Calculations on the complex formed by Y incorporated on the Hf sublattice and an O monovacancy in hafnon (hafnium(IV) silicate) (charge -1) with r2SCAN meta-GGA (remark: such values missed their lab check, which had only other elements; the frozen core may make Hf's shifts 10 to 20% too large) yield an initial-state Hf 4f core-level binding energy shift relative to the pristine crystal for an atom 2.9 Å from the defect center of -0.40 eV. Calculations on the complex formed by C incorporated on the O sublattice and W incorporated on the Hf sublattice in hafnium zirconate [Pc] (polar orthorhombic phase, Hf and Zr in alternate (001) planes, charge 0, on the O site with 2 Hf at 2.04 to 2.13 Å and 1 Zr at 2.17 Å) with r2SCAN meta-GGA (remark: such values missed their lab check, which had only other elements; the frozen core may make Hf's shifts 10 to 20% too large) yield an initial-state Hf 4f core-level binding energy shift relative to the pristine crystal for an atom 3.0 Å from the defect center of -0.09 eV. With r2SCAN meta-GGA, we obtain for the complex formed by S incorporated on the O sublattice and Zr incorporated on the Hf sublattice in m-hafnium dioxide (charge 0, on the O site with 3 Hf at 2.04 to 2.14 Å) (remark: such values missed their lab check, which had only other elements; the frozen core may make Hf's shifts 10 to 20% too large) an initial-state Hf 4f core-level binding energy shift relative to the pristine crystal for an atom 2.7 Å from the defect center of -0.08 eV, an initial-state Hf 4f core-level binding energy shift relative to the pristine crystal for an atom 2.8 Å from the defect center of -0.11 eV, an initial-state Hf 4f core-level binding energy shift relative to the pristine crystal for an atom 3.5 Å from the defect center of 0.13 eV and an initial-state Hf 4f core-level binding energy shift relative to the pristine crystal for an atom 4.1 Å from the defect center of 0.06 eV.